Calculated properties

## elementary step MoOCl4* → MoOCl3* + Cl* on the Si termination of tetragonal MoSi2(112) at 7.3 nm⁻² H precoverage, supercell area of 1.24 nm²
harmonic transition-state theory on r²SCAN+rVV10//rev-vdW-DF2 results
remark: the same calculation in rev-vdW-DF2 missed its lab check on clean surfaces' barriers; the layer rearranges into a higher form than its reference, and a lower one may exist; the saddle has no imaginary mode on a rigid slab; the surface itself rearranges; may be too fast, as any rise to the separated fragments isn't counted
200 °C forward rate constant, log10(k/s⁻¹): 11.2
300 °C forward rate constant, log10(k/s⁻¹): 11.4
400 °C forward rate constant, log10(k/s⁻¹): 11.6

## BHCl(ads) → BH(ads) + Cl(ads) on the Rh(100) surface
harmonic transition-state theory on optB88-vdW//rev-vdW-DF2 results
remark: the same calculation in rev-vdW-DF2 missed its lab check on barriers
200 °C forward rate constant, log10(k/s⁻¹): 12.6
300 °C forward rate constant, log10(k/s⁻¹): 12.7
400 °C forward rate constant, log10(k/s⁻¹): 12.7
log10 of the reverse reaction rate per site in s⁻¹ at unit coverages and 300 °C: 2.2

## the reaction Ir(EtCp)* → Ir* + (EtCp)* on Ir(211)
harmonic transition-state theory on r²SCAN+rVV10//rev-vdW-DF2 results
remark: the same calculation in rev-vdW-DF2 missed its lab check on barriers; an adsorbate's ring lies on the surface, and has nearly left its metal; the saddle has no imaginary mode on a rigid slab; the barrier may be too low, as DFT didn't follow the whole path; a much lower path may exist
200 °C forward rate constant, log10(k/s⁻¹): -1.3
300 °C forward rate constant, log10(k/s⁻¹): 1.3
400 °C forward rate constant, log10(k/s⁻¹): 3.1

## the reaction CNH2* → NH2* + C* on Al/Cu-terminated θ-CuAl2(101)
harmonic transition-state theory on RPBE//rev-vdW-DF2 results
200 °C forward rate constant, log10(k/s⁻¹): 6.8
300 °C forward rate constant, log10(k/s⁻¹): 8.0
400 °C forward rate constant, log10(k/s⁻¹): 8.9

## Si3H8* → SiH3SiHSiH3* + H* on the Si-terminated CoSi2(111) surface with 3.4 acac/nm² preadsorbed, 1.49 nm² cell, acac: acetylacetonate
harmonic transition-state theory on optB88-vdW//rev-vdW-DF2 results
remark: the same calculation in rev-vdW-DF2 missed its lab check on clean surfaces' barriers; the layer has a lower arrangement that the search missed; the barrier may be too high, as the path starts above the reactants' lowest state; the surface itself rearranges; the layer rearranges into a higher form than its reference, and a lower one may exist; the barrier may be too low, as DFT didn't follow the whole path
200 °C forward rate constant, log10(k/s⁻¹): -2.7
300 °C forward rate constant, log10(k/s⁻¹): -0.3
400 °C forward rate constant, log10(k/s⁻¹): 1.4
log10 of the unblocked reaction probability per gas-surface encounter at 300 °C (no blocking by the layer): -12.5

## Cl loss from SiCl2F2* to give SiClF2* and Cl* on the Si-terminated (210) facet of HfSi (axis convention b < c < a)
harmonic transition-state theory on rev-vdW-DF2 results
remark: this method missed its lab check on barriers; DFT didn't follow the whole path
200 °C forward rate constant, log10(k/s⁻¹): 8.6
300 °C forward rate constant, log10(k/s⁻¹): 9.2
400 °C forward rate constant, log10(k/s⁻¹): 9.6
log10 of the reverse reaction rate per site in s⁻¹ at unit coverages and 300 °C: -6.5
log10 of the reactive sticking coefficient at 300 °C: -2.7

## cyclo[CH(SiCl3)CHCHCHCH](ads) → cyclo[CH(SiCl2)CHCHCHCH](ads) + Cl(ads) over Si-terminated Mo5Si3 (110)
harmonic transition-state theory on RPBE//rev-vdW-DF2 results
200 °C forward rate constant, log10(k/s⁻¹): -0.7
300 °C forward rate constant, log10(k/s⁻¹): 1.7
400 °C forward rate constant, log10(k/s⁻¹): 3.4
log10 of the reverse reaction rate per site in s⁻¹ at unit coverages and 300 °C: -4.8
log10 of the reactive sticking coefficient at 300 °C: -15.7

## reaction Al(CH3)Br* → AlBr* + CH3* on Al-terminated D0₂₃-ZrAl3(110)
harmonic transition-state theory on rev-vdW-DF2 results
remark: this method missed its lab check on barriers
200 °C forward rate constant, log10(k/s⁻¹): 7.7
300 °C forward rate constant, log10(k/s⁻¹): 8.5
400 °C forward rate constant, log10(k/s⁻¹): 9.0
log10 of the reverse reaction rate per site in s⁻¹ at unit coverages and 300 °C: 12.0

## reaction Ru(C2H5)Cp(CO)2* → Ru(cyclo[CCHCHCHCH])(C2H5)(CO)2* + H* on Ru(10-15) precovered with 4.1 C2H5 per nm², supercell area of 1.69 nm²
harmonic transition-state theory on optB88-vdW//rev-vdW-DF2 results
remark: the same calculation in rev-vdW-DF2 missed its lab check on clean surfaces' barriers; the barrier may be far too high, as the path may not begin at the reactant's lowest pose; may be too fast, as any rise to the separated fragments isn't counted
200 °C forward rate constant, log10(k/s⁻¹): 5.8
300 °C forward rate constant, log10(k/s⁻¹): 7.0
400 °C forward rate constant, log10(k/s⁻¹): 7.9

## Co(CO)(NO)* ⟶ Co(NO)* + CO* on Al/Co-terminated CoAl(110) with an O areal density of 11.0 atoms per nm², supercell area of 0.91 nm²
harmonic transition-state theory on r²SCAN+rVV10//rev-vdW-DF2 results
remark: the same calculation in rev-vdW-DF2 missed its lab check on clean surfaces' barriers; the surface itself rearranges; the energy of spin polarization is rev-vdW-DF2's; the program warned about an electronic state; the slab's lower magnetic state isn't used
200 °C forward rate constant, log10(k/s⁻¹): 5.2
300 °C forward rate constant, log10(k/s⁻¹): 6.7
400 °C forward rate constant, log10(k/s⁻¹): 7.7

## SiH2I2* dissociation into SiHI2* and H* on Si-terminated Mo3Si(110) with 17.0 preadsorbed O atoms per nm², supercell area of 1.35 nm²
harmonic transition-state theory on RPBE//rev-vdW-DF2 results
remark: the surface itself rearranges; the layer rearranges into a lower form than its reference; it may split as it lands; the layer has a lower arrangement that the search missed; the barrier may be too high, as the path starts above the reactants' lowest state; the saddle has no imaginary mode on a rigid slab; counts from the reactant's rearranged layer; the top may be too high, as its layer is in a higher form than the reactant's; the search may have missed a lower arrangement of the layer; may include a further rebuilding of the surface; the saddle is mainly another motion than the bond's breaking
200 °C forward rate constant, log10(k/s⁻¹): -5.5
300 °C forward rate constant, log10(k/s⁻¹): -2.5
400 °C forward rate constant, log10(k/s⁻¹): -0.3

## the reaction SiH2I* → SiH2* + I* on Si/Ti-terminated Ti5Si3(0001)
harmonic transition-state theory on r²SCAN+rVV10//rev-vdW-DF2 results
remark: the same calculation in rev-vdW-DF2 missed its lab check on barriers; run without spin, with rev-vdW-DF2's change with spin added; the program warned about an electronic state; a lower path, on which other bonds change too, may exist; a much lower path may exist; no saddle was found on the path
200 °C forward rate constant, log10(k/s⁻¹): 2.0
300 °C forward rate constant, log10(k/s⁻¹): 4.1
400 °C forward rate constant, log10(k/s⁻¹): 5.5
log10 of the reverse reaction rate per site in s⁻¹ at unit coverages and 300 °C: -5.2

## the reaction MoH2(EtCp)2* → MoH(EtCp)2* + H* on Mo(110) precovered with 9.1 O per nm², 1.75 nm² cell
harmonic transition-state theory on r²SCAN+rVV10//rev-vdW-DF2 results
remark: the same calculation in rev-vdW-DF2 missed its lab check on clean surfaces' barriers; an adsorbate's ring lies on the surface, and has nearly left its metal; may be too fast, as any rise to the separated fragments isn't counted
200 °C forward rate constant, log10(k/s⁻¹): 10.3
300 °C forward rate constant, log10(k/s⁻¹): 10.8
400 °C forward rate constant, log10(k/s⁻¹): 11.1

## the reaction Hf(NH3)F* → Hf(NH3)* + F* on Hf/N-terminated HfN(100)
harmonic transition-state theory on optB88-vdW//rev-vdW-DF2 results
remark: the same calculation in rev-vdW-DF2 missed its lab check on barriers
200 °C forward rate constant, log10(k/s⁻¹): 1.0
300 °C forward rate constant, log10(k/s⁻¹): 2.9
400 °C forward rate constant, log10(k/s⁻¹): 4.2
log10 of the reverse reaction rate per site in s⁻¹ at unit coverages and 300 °C: 7.5

## reaction CH4* → CH3* + H* on Al-terminated γ-TiAl(110) precovered with 4.4 Al(CH3) per nm², supercell area of 1.37 nm²
harmonic transition-state theory on rev-vdW-DF2 results
remark: this method missed its lab check on clean surfaces' barriers
200 °C forward rate constant, log10(k/s⁻¹): -7.0
300 °C forward rate constant, log10(k/s⁻¹): -3.9
400 °C forward rate constant, log10(k/s⁻¹): -1.8
log10 of the reverse reaction rate per site in s⁻¹ at unit coverages and 300 °C: 2.8
log10 of the unblocked reaction probability per gas-surface encounter at 300 °C (no blocking by the layer): -15.6

## the reaction Si3H8* → SiH3SiHSiH3* + H* on Co/Si-terminated CoSi(100) precovered with 1.9 (Cp) per nm², 1.56 nm² cell
harmonic transition-state theory on r²SCAN+rVV10//rev-vdW-DF2 results
remark: the same calculation in rev-vdW-DF2 missed its lab check on clean surfaces' barriers; an adsorbate has partly split; an adsorbed state may be short-lived; it may split as it lands; the slab's lower magnetic state isn't used
200 °C forward rate constant, log10(k/s⁻¹): 9.8
300 °C forward rate constant, log10(k/s⁻¹): 10.4
400 °C forward rate constant, log10(k/s⁻¹): 10.9